First-principles data

- rhombohedral Ca3MgZn6N6F2 (R3m, rhombohedral): r²SCAN with the gap of HSE06, with independent particles imaginary part of the film's refractive index at 193 nm 1.32, thin-film refractive index (n) at λ = 193 nm 2.29
- orthorhombic Al2VO5 (Cmcm, orthorhombic): r²SCAN+U with the gap of HSE06, with independent particles imaginary part of the film's refractive index at 193 nm 0.48, thin-film refractive index (n) at λ = 193 nm 2.01